Simulation summary

With r2SCAN on r2SCAN+rVV10 geometries, we obtain for a surface Ru atom (bonded to 9 Ru, and to O of the adsorbate; 0.1 Å above the adsorbate-free surface's top heavy atom) beside intact adsorbed N2O on pristine ruthenium (0001) substrate (at a coverage of 0.99/nm²) (remark: at best metastable, as a reacted form is lower) a ground-state QTAIM charge of Ru of 0.21 e and an atoms-in-molecules (AIM) charge on Ru with the core vacancy present and its charge counted of -0.09 e.

Calculations on a surface Ru atom (bonded to H, 6 Al and 4 Ru, and to C of the adsorbate; 0.1 Å above the adsorbate-free surface's top heavy atom) beside reacted SiHMe3 (split into C2H6Si (on Ru), H (on Ru) and CH3 (on Ru)) on clean RuAl(110) (at a coverage of 1.00/nm²) with r2SCAN on r2SCAN+rVV10 geometries (remark: other products may be lower) yield a ground-state QTAIM charge of Ru of -1.62 e and an atoms-in-molecules (AIM) charge on Ru with the core vacancy present and its charge counted of -1.49 e.